Computed values

Compound & Case & Method & Remark & E$_{HOMO}$ − E$_{vac}$ (atom side) [eV] & LUMO level, with the atom-side vacuum level as zero [eV] \\
\hline
Hf/1H-WSe$_2$ free-standing monolayer with one Se2 double vacancy, both Se atoms of a column removed (one Hf atom) & where it lands, in a periodic sheet of 79 atoms & r²SCAN+rVV10 & - & -4.82 & -3.66 \\
one Bi atom on free-standing monolayer 1H-MoS2 with a vacancy of one Mo and three of its S neighbours (cut from the upper face) & where it lands from above, in a periodic sheet of 77 atoms & r²SCAN+rVV10 & - & -5.57 & -5.11 \\
single Mn atom on free-standing pristine h-BN monolayer & where it lands, in a periodic sheet of 72 atoms & r²SCAN+rVV10 & - & -4.47 & -2.68 \\
GaS monolayer, free-standing, with one top-side S point vacancy and one In atom & where it lands from above, in a periodic sheet of 63 atoms & r²SCAN+rVV10 & - & -4.92 & -4.21 \\
one Rh atom on an ideal, vacancy-free GaS ML membrane (freestanding) & where it lands, in a periodic sheet of 64 atoms & HSE06+rVV10 on r²SCAN+rVV10 geometries & - & -5.98 & -4.11 \\
one Ni atom on defect-free freestanding single-layer 1H-MoSe$_2$ & where it lands, in a periodic sheet of 81 atoms & r²SCAN+rVV10 & - & -5.33 & -3.90 \\
one manganese atom on an unsupported 1T-phase PtSe$_2$ monolayer with one selenium vacancy on the upper side & where it lands from above, in a periodic sheet of 47 atoms & r²SCAN+rVV10 & - & -5.59 & -4.41 \\
Li adatom on a free-standing 1T-HfSe$_2$ monolayer with a nearest-neighbour Se divacancy across the layer, one vacancy in the top and one in the bottom face & where it lands, in a periodic sheet of 46 atoms & HSE06+rVV10 on r²SCAN+rVV10 geometries & - & -4.66 & -4.38 \\
one Pd atom on free-standing monolayer 1T-PtSe2 with one Se vacancy in the upper face & where it lands from above, in a periodic sheet of 47 atoms & r²SCAN+rVV10 & - & -5.87 & -4.26 \\
one Hf atom on an ideal, vacancy-free InSe ML membrane (freestanding) & where it lands, in a periodic sheet of 64 atoms & HSE06+rVV10 on r²SCAN+rVV10 geometries & - & -5.70 & -4.12 \\
single Sn atom on free-standing monolayer 1H-MoSe$_2$ with a V_MoSe3 vacancy complex (one Mo and three neighbouring Se, cut from the upper face) & where it lands from above, in a periodic sheet of 77 atoms & HSE06+rVV10 on r²SCAN+rVV10 geometries & - & -5.36 & -4.55 \\
Ti adatom on free-standing O-doped 1H-WS$_2$ monolayer (one upper-face S replaced by O) & where it lands from above, in a periodic sheet of 81 atoms & r²SCAN+rVV10 & - & -4.40 & -3.76 \\
Ir/1H-WSe$_2$ free-standing monolayer with one Se2 double vacancy, both Se atoms of a column removed (one Ir atom) & where it lands, in a periodic sheet of 79 atoms & r²SCAN+rVV10 & - & -4.98 & -4.37 \\
Mg/1H-MoSe$_2$ free-standing monolayer with one Se2 double vacancy, both Se atoms of a column removed (one Mg atom) & where it lands, in a periodic sheet of 79 atoms & HSE06+rVV10 on r²SCAN+rVV10 geometries & - & -5.05 & -3.91 \\
Pt adatom on free-standing O-doped 1H-MoTe$_2$ monolayer (one upper-face Te replaced by O) & where it lands from above, in a periodic sheet of 63 atoms & r²SCAN+rVV10 & - & -4.92 & -4.13 \\
K/1H-WSe$_2$ monolayer with one upper-face Se monovacancy (one K atom, no substrate) & where it lands from above, in a periodic sheet of 80 atoms & r²SCAN+rVV10 & - & -4.00 & -3.35 \\
Cu/1H-MoS$_2$ monolayer with one upper-face S monovacancy (one Cu atom, no substrate) & where it lands from above, in a periodic sheet of 80 atoms & HSE06+rVV10 on r²SCAN+rVV10 geometries & - & -5.58 & -4.68 \\
one Cu atom on free-standing monolayer 1T-HfS2 with one S vacancy in the upper face & where it lands from above, in a periodic sheet of 47 atoms & HSE06+rVV10 on r²SCAN+rVV10 geometries & the spin state depends on the k-mesh & -5.06 & -4.75 \\
one Co atom adsorbed on 2% biaxially tensile-strained free-standing monolayer h-BN with a single B vacancy & where it lands, in a periodic sheet of 71 atoms & r²SCAN+rVV10 & - & -5.61 & -4.08 \\
one K atom on free-standing monolayer 1T-HfS2 with two S vacancies, one in each face and as close as they can be & where it lands, in a periodic sheet of 46 atoms & HSE06+rVV10 on r²SCAN+rVV10 geometries & - & -4.08 & -3.79 \\
single Ga atom on free-standing monolayer 1H-MoS$_2$ with a V_MoS3 vacancy complex (one Mo and three neighbouring S, cut from the upper face) & where it lands from above, in a periodic sheet of 77 atoms & r²SCAN+rVV10 & - & -5.43 & -4.95 \\
one Ga atom on free-standing monolayer 1H-WS2 with a vacancy of one W and all its six S neighbours & where it lands, in a periodic sheet of 74 atoms & r²SCAN+rVV10 & - & -5.76 & -5.41 \\
one Ag atom on free-standing monolayer 1T-PtS2 with two S vacancies, one in each face and as close as they can be & where it lands, in a periodic sheet of 46 atoms & r²SCAN+rVV10 & - & -5.34 & -4.77 \\
lone iridium (Ir) atom on free-standing pristine monolayer h-BN, lattice stretched 4% in both in-plane directions & where it lands, in a periodic sheet of 72 atoms & r²SCAN+rVV10 & - & -5.09 & -4.02 \\
one Mo atom on free-standing monolayer h-BN with a single B vacancy, at 6% biaxial tension & where it lands, in a periodic sheet of 71 atoms & r²SCAN+rVV10 & - & -4.53 & -2.16 \\
one Cr atom on defect-free freestanding single-layer 1H-MoTe$_2$ & where it lands, in a periodic sheet of 63 atoms & HSE06+rVV10 on r²SCAN+rVV10 geometries & - & -4.13 & -3.57 \\
one Re atom on free-standing pristine monolayer GaS & where it lands, in a periodic sheet of 64 atoms & HSE06+rVV10 on r²SCAN+rVV10 geometries & - & -4.26 & -3.68 \\
one Ru adatom on free-standing monolayer 1H-MoS$_2$ with two S vacancies, one per face at the closest possible separation, under 6% biaxial tensile strain & where it lands, in a periodic sheet of 79 atoms & HSE06+rVV10 on r²SCAN+rVV10 geometries & the spin state depends on the k-mesh & -6.08 & -5.75 \\
Mn/1H-WS$_2$ free-standing monolayer with one S2 double vacancy, both S atoms of a column removed (one Mn atom) & where it lands, in a periodic sheet of 79 atoms & r²SCAN+rVV10 & - & -5.34 & -4.11 \\
one Mo atom on free-standing monolayer 1H-MoSe2 with one Mo vacancy & where it lands, in a periodic sheet of 80 atoms & HSE06+rVV10 on r²SCAN+rVV10 geometries & - & -5.25 & -4.24 \\
Zn/1H-WS$_2$ free-standing monolayer with one S2 double vacancy, both S atoms of a column removed (one Zn atom) & where it lands, in a periodic sheet of 79 atoms & r²SCAN+rVV10 & - & -5.81 & -4.57 \\
single Y atom on S-deficient freestanding monolayer 1H-MoS$_2$, two neighbouring S atoms removed from the top surface & where it lands from above, in a periodic sheet of 79 atoms & HSE06+rVV10 on r²SCAN+rVV10 geometries & - & -5.40 & -4.29 \\